LAK ΔSCF on r²SCAN geometries predicts that an O atom (neighbours Zn at 1.89 Å (which has 4 O), Zn at 1.94 Å (3 O), In at 2.05 Å (4 O), Zn at 2.33 Å (5 O); 3.89 Å from the defect) at an O vacancy holding one H (charge -1; as H on metal; the missing O was bonded to 1 In and 3 Zn; nearest metals In at 1.4 Å, Zn at 2.2 Å, Zn at 2.4 Å, Zn at 3.0 Å and In at 3.2 Å) in amorphous InGaZnO4 (remark: not checked against measurements; a learned potential made the glass; metals trap two of the electrons, and in HSE06 such forms are almost never as stable as charge +1; includes a lasting rearrangement of the glass; without the cell's charged background, about 0.2 eV higher per unit of positive charge) has an oxygen 1s core-level binding energy minus its mean value in the film without defects of -0.86 eV.